{"formula": "InCu2Lu2", "sg": "P4/mbm", "case": "relaxed using the r2SCAN functional", "xc": "r2SCAN with spin–orbit coupling", "vF (Fermi-surface average) [×10⁵ m/s]": 4.96}